{"compound": "orthorhombic MgPd2P", "space_group": "Pnma", "method": "r2SCAN meta-GGA", "field gradient Vzz (Mg) [×10²¹ V/m²]": 1.12, "field gradient's asymmetry (Mg)": 0.27, "quadrupole coupling size (Mg) [MHz]": 5.40, "highest NQR line (Mg) [MHz]": 1.60, "field gradient Vzz (P) [×10²¹ V/m²]": 2.04, "field gradient's asymmetry (P)": 0.83}
{"compound": "rhombohedral ScMgPd4In2", "space_group": "R-3m", "method": "r2SCAN meta-GGA", "field gradient Vzz (Sc) [×10²¹ V/m²]": 0.11, "field gradient's asymmetry (Sc)": 0.00, "quadrupole coupling size (Sc) [MHz]": 0.610, "highest NQR line (Sc) [MHz]": 0.131, "field gradient Vzz (Mg) [×10²¹ V/m²]": -0.19, "field gradient's asymmetry (Mg)": 0.00}